Computed values

Within r²SCAN+rVV10, ZnSe (110) [F-43m]/Sb2S3 (100) [Pnma] is found to have a W_sep of 0.254 J m⁻², a d_min (film–substrate) of 2.53 Å and an interfacial dipole of 0.950 eV.